DFT results

TiSnS4, 2D sheet, under an in-plane biaxial strain of -1%; HSE06 hybrid DFT; calculated smallest direct gap 1.588 eV
SrBi2Te4, 2D sheet; HSE06@PBE; calculated smallest direct gap 1.994 eV
InGaO3 in R-3; HSEsol; calculated smallest direct gap 3.443 eV [measured: InGaO3 (β-Ga2O3 type, C2/m): band gap 3.3 eV (approximate)]
Ba2ZnTeO6 in Fm-3m, -2% biaxial strain in the (001) plane; HSE06@PBE; calculated smallest direct gap 2.461 eV
magnesium dichloride (MgCl2) in P4_2/mnm; PBEsol+D3(BJ)-ATM; calculated smallest direct gap 4.696 eV [measured: MgCl2 (R-3m): band gap 9.2 eV]
LiCuS2 in Pnnm, -4.5% biaxial strain in the (010) plane, other dimensions held; HSE06 hybrid DFT; calculated smallest direct gap 1.656 eV
Na12Au2CuAgO8 in Amm2; HSE06 hybrid DFT; calculated smallest direct gap 2.951 eV
HfSnS4 in P3m1, (0001) in-plane biaxial strain of +1%; PBE0; calculated smallest direct gap 3.324 eV
HfGeSi2O8 in I-4m2, with the lattice vectors of HfSnSi2O8; HSE06@PBE; calculated smallest direct gap 2.635 eV
NbFeP in F-43m; WC; calculated smallest direct gap 1.254 eV
Y2In3BN6 in Cm; HSE03; calculated smallest direct gap 1.572 eV
LaPb2TaO6 in R-3, +3.6% shear, axes [11-20] and [0001]; DFT (PBE); calculated smallest direct gap 2.733 eV
YLuO3 in P3m1; HSE06 hybrid DFT; calculated smallest direct gap 6.097 eV
ZnS in P63/mmc; vdW-DF-cx; calculated smallest direct gap 1.979 eV [measured: ZnS (zincblende, F-43m): band gap 3.7 eV (300 K)]
WMoO4, 2D sheet; HSE06@PBE; calculated smallest direct gap 2.565 eV
Cd2AsI in P3m1, +4.5% shear strain between [0001] and [1-100]; r²SCAN+rVV10 (remark: doubtful: the gap is so narrow that the bands may be crossed or inverted); calculated smallest direct gap 0.119 eV
Pb3S2Se in I4/mmm; PBE0@PBE; calculated smallest direct gap 1.145 eV
CdSn2ZnO4 in P4mm, at 3 GPa; rev-vdW-DF2; calculated smallest direct gap 0.578 eV
Sn4N4Cl3Br, 2D sheet, with the lattice vectors of Ti4N4Cl3Br; HSE06 hybrid DFT; calculated smallest direct gap 2.640 eV
TiSi3O8 in P3m1; HSE06 hybrid DFT; calculated smallest direct gap 6.118 eV
YLuSi2O7 in C2, ε_[001] = +2%, uniaxial; HSE06@PBE; calculated smallest direct gap 6.825 eV
Cd5HgS6 in P3m1, +3.38% shear, axes [0001] and [11-20]; HSE06@PBE; calculated smallest direct gap 1.535 eV
hexagonal Y2O2S in P-3m1; GW (G₀W₀@PBE); calculated smallest direct gap 4.779 eV
carbon (C) in Fd-3m, ε_[110] = -1.5%, uniaxial; GW (G₀W₀@PBE); calculated smallest direct gap 7.057 eV [measured: unstrained C (diamond, Fd-3m): smallest direct gap 7.3 eV (Γ25'v to Γ15c)]